First-principles data

With rVV10, we obtain for substitutional Ga on the Ta site (GaTa) in 2H-tantalum diselenide in No. 194 (1 out of 8) a near-Fermi-level density of states (DOS, window half-width ≈ 0.4 eV) of 0.651 states/eV per atom. With vdW-DF2, we obtain for substitutional Ag on the Zn site (AgZn) in Sc4CoZnGa2 in No. 166 (1 out of 4) a near-Fermi-level density of states (DOS, window half-width ≈ 0.4 eV) of 0.644 states/eV per atom, a spin polarization near EF of 3.58 %, a net spin magnetic moment per cell of 2.563 μ_B and a maximum site-projected spin moment of 1.124 μ_B. Calculations on substitutional Cl on the Te site (ClTe) in A15 Nb3Te (1 out of 16) with PBEsol yield a near-Fermi-level density of states (DOS, window half-width ≈ 0.4 eV) of 0.534 states/eV per atom. With PBEsol, we obtain for orthorhombic copper germanium selenide in No. 44 (remark: doubtful: it relaxed to a cell whose proportions differ from the given one's by over 8%) a near-Fermi-level density of states (DOS, window half-width ≈ 0.4 eV) of 0.199 states/eV per atom. With r2SCAN, we obtain for a neutral Sc-on-Y antisite (ScY) in YScPd in No. 157 (calculated in a cell of 27 atoms) a near-Fermi-level density of states (DOS, window half-width ≈ 0.4 eV) of 1.005 states/eV per atom. With r2SCAN, we obtain for a neutral vacancy on the Ir sublattice (VIr) in Y3Ir2NiAl3 in No. 157 (calculated in a cell of 27 atoms) a near-Fermi-level density of states (DOS, window half-width ≈ 0.4 eV) of 0.600 states/eV per atom. Calculations on a neutral vacancy on the Mo sublattice (VMo) in NbMo2Pt in No. 131 (calculated in a cell of 32 atoms) with optPBE-vdW yield a near-Fermi-level density of states (DOS, window half-width ≈ 0.4 eV) of 1.085 states/eV per atom. Calculations on Pb substituting for Zr in Zr6BI12 in R-3 (1 in 12) with r2SCAN (remark: doubtful: the average over energy may be far from the value at the Fermi level itself, and can even change the other way) yield a near-Fermi-level density of states (DOS, window half-width ≈ 0.4 eV) of 0.100 states/eV per atom. With HSE06, we obtain for CoAuAgSn2 in P3m1 a near-Fermi-level density of states (DOS, window half-width ≈ 0.4 eV) of 0.342 states/eV per atom, a spin polarization near EF of -13.07 % and a maximum site-projected spin moment of 1.440 μ_B. With rMS-RPBEl, we obtain for Fe substituting for Mn in MnPdTe in R3m (1 in 8) a near-Fermi-level density of states (DOS, window half-width ≈ 0.4 eV) of 0.193 states/eV per atom, a spin polarization near EF of 41.39 %, a net spin magnetic moment per cell of 1.351 μ_B and a maximum site-projected spin moment of 4.262 μ_B. With r2SCAN, we obtain for substitutional Cr on the Mo site (CrMo) (site 1 of 4) in TaMo4CN4 in No. 156 (6.25% Cr-doped) a near-Fermi-level density of states (DOS, window half-width ≈ 0.4 eV) of 0.374 states/eV per atom, a spin polarization near EF of 9.65 %, a net spin magnetic moment per cell of 2.418 μ_B and a maximum site-projected spin moment of 2.772 μ_B. Calculations on substitutional Ag on the Ru site (AgRu) in Ru2Ni3PtAl6 in No. 123 (1 out of 8) with r²SCAN+SOC yield a near-Fermi-level density of states (DOS, window half-width ≈ 0.4 eV) of 0.364 states/eV per atom. Calculations on Ti5Se4 in No. 87 with HISS yield a near-Fermi-level density of states (DOS, window half-width ≈ 0.4 eV) of 0.483 states/eV per atom. Calculations on a neutral La self-interstitial (La_i) in La2Pd4Zn3In in No. 115 (calculated in a cell of 30 atoms) with r²SCAN+SOC yield a near-Fermi-level density of states (DOS, window half-width ≈ 0.4 eV) of 0.544 states/eV per atom. With r²SCAN+D3(BJ)-ATM, we obtain for substitutional Bi on the Ge site (BiGe) in Mo3Ge2Si4 in No. 139 (25% Bi-doped) a near-Fermi-level density of states (DOS, window half-width ≈ 0.4 eV) of 0.193 states/eV per atom. Calculations on substitutional Al on the Pt site (AlPt) (12-fold site) in SrPt3P in No. 12 (1 out of 18) with BEEF-vdW yield a near-Fermi-level density of states (DOS, window half-width ≈ 0.4 eV) of 0.394 states/eV per atom.